First-principles data

compound, symmetry, theory, result
Cs2Rb5O2Cl3, "I4/mmm, tetragonal", r2SCAN+rVV10 shifted to the HSE06 gap, ordinary-ray index of refraction at a wavelength of 589 nm 1.65; refractive index for 589 nm light polarised parallel to the c-axis 1.76
SrCaZnF6, "P-31c, trigonal", r2SCAN meta-GGA, modulus of rigidity 24.1 GPa; tensile modulus 64.4 GPa; Poisson's coefficient ν 0.34; mass per unit volume 3.66 g/cm^3; bulk modulus 62.3 GPa; universal anisotropic index 1.5
LaYPt2Si2, "P-3m1, trigonal", r2SCAN meta-GGA, optical reflectivity R at 450 nm 32 %; optical reflectivity R at 550 nm 55 %; optical reflectivity R at 633 nm 64 %; optical reflectivity R at 650 nm 65 %
Y6MgIn5, "Cmmm, orthorhombic", r2SCAN meta-GGA, free-carrier plasma frequency 2.80 eV; √⟨v_F²⟩ 4.03 ×10⁵ m/s; interconnect figure of merit ρλ 28.0 ×10⁻¹⁶ Ω m²; smallest principal plasma frequency 2.39 eV; maximum plasma energy ħω_p 3.00 eV; ρ × λ (best axis) 23.7 ×10⁻¹⁶ Ω m²
C8H6Cl4CuN4, P21/c, HSE06 hybrid DFT, calculated band gap E_g 3.30 eV
LaGaTe2, P21/m, r2SCAN+rVV10, 46 component of the elastic stiffness tensor in Voigt notation -7.5 GPa
In2Rh3O8, "C2/m, monoclinic", HSE06 hybrid DFT, calculated minimum direct energy gap 0.60 eV
Ba2BiCu4O8, "Cmmm, orthorhombic", r2SCAN meta-GGA, bulk modulus B_0 117 GPa